First-principles data

r2SCAN meta-GGA predicts that SrGaO3 (space group Pm-3m) has a calculated E<sub>g</sub> of 0.00 eV.
r2SCANh gives CrWO<sub>4</sub> (space group Cmmm) a calculated E<sub>g</sub> of 1.63 eV.
r2SCANh predicts that InAl<sub>4</sub>BiSb<sub>4</sub> (space group P3m1) has a calculated E<sub>g</sub> of 0.64 eV.
vdW-DF-cx predicts that ordered W<sub>0.5</sub>Mo<sub>0.5</sub>S<sub>4</sub> (space group P1) has a calculated E<sub>g</sub> of 1.78 eV.
DD-r2SCANH with spin-orbit coupling predicts that ordered Cs<sub>2</sub>Te<sub>1.5</sub>Se<sub>0.5</sub>S (space group P-1) has a calculated E<sub>g</sub> of 1.98 eV.
r2SCAN+rVV10 predicts that RaZrS<sub>3</sub> (space group P6<sub>3</sub>/mmc) has a calculated E<sub>g</sub> of 0.30 eV.
HSE06 hybrid DFT predicts that AlSi<sub>3</sub>C<sub>3</sub>N (space group R3m) has a calculated E<sub>g</sub> of 2.23 eV.
HSE06 hybrid DFT gives Na<sub>3</sub>TlPd<sub>10</sub>Se<sub>12</sub> (space group Amm2) a calculated E<sub>g</sub> of 1.00 eV.
r2SCAN meta-GGA gives Li3MgUO4N (space group Cm) a calculated E<sub>g</sub> of 1.58 eV.
HSE06 hybrid DFT gives YAuS2 (space group R-3m) a calculated E<sub>g</sub> of 2.82 eV.
HSE06 hybrid DFT predicts that thallium arsenic selenide (space group R3m) has a calculated E<sub>g</sub> of 1.02 eV. Experimentally, it has a band gap of 1.3 eV.
HSE06 hybrid DFT gives MgSn6Ge7Te14 (space group R3) a calculated E<sub>g</sub> of 0.79 eV.